Computed values

monoclinic SrGeSb2O8 (No. 12) by HSE06 => calculated band gap 3.57 eV
Ge2CN4 (Aea2) by HSE06+BSE => binding energy of the lowest direct exciton 0.991 eV, energy of the lowest bright exciton 4.678 eV, refractive index at 589 nm with excitons 1.982
tetragonal SrAgO2 (No. 123), uniaxial strain ε = +0.8% along [001] by HSE06 => density of states within about 0.2 eV of the Fermi level 0.125 states/eV per atom, energy relative to the unstrained cell 0.377 meV/atom, uniaxial stress, positive in tension 1.076 GPa
orthorhombic Al3P2As (No. 44) by GFN1-xTB (tight binding) => volume 21.4 Å³/atom
tetragonal MgCdTe2 (No. 115) by LDA => calculated band gap 1.22 eV
InGa3N4 (P-43m) by PET-OMAD-S (machine-learned potential) => bulk modulus 165 GPa
tetragonal Y3Au2In (No. 123), ε_biax = -1% in the (100) plane by r²SCAN (remark: without LO-TO splitting) => highest zone-center phonon frequency 171 cm-1
tetragonal WPdNi2Ge2 (No. 99) by SevenNet-0 (machine-learned potential) => formation energy -0.24 eV/atom
FrCs2I3Cl6 (C2/m) by PBEsol => calculated band gap 2.16 eV
hexagonal RbBaSb (No. 194) by optB88-vdW => volume 39.7 Å³/atom
Be4Se3O (Amm2) by r²SCAN => formation energy -1.11 eV/atom
tetragonal Ca2Ir2ZnSi (No. 99) by PBEsol => volume 20.1 Å³/atom
hexagonal Ti2AlO (No. 194) by PBEsol => formation energy -1.56 eV/atom
monoclinic ZnHg3Se4 (No. 8) by HSE06 (remark: doubtful: it includes the strain energy of another functional's geometry) => energy of mixing from ZnSe and HgSe in the P63mc structure 16.98 meV/atom
tetragonal NbRh (No. 123) by BEEF-vdW => lowest optical phonon at the zone centre (negative if imaginary) 150.4 cm⁻¹
tetragonal PtNi5 (No. 123) by LDA => net magnetic moment 0.56 μB/atom